Simulation summary

We ran HSE06 fit to orders on α-MnF4 (transition: either) and found that its Curie–Weiss temperature Θ_CW from a spin-model fit to HSE06 energies of magnetic orders is 11 K. Experimentally, MnF4 (amorphous) has a Curie-Weiss temperature of -10 K (90 to 295 K, magnetic susceptibility).
We ran HSE06 fit to orders on monoclinic WMnYNaO6 (space group P21) (transition: Néel) and found that its Curie–Weiss temperature Θ_CW from a spin-model fit to HSE06 energies of magnetic orders is -42 K.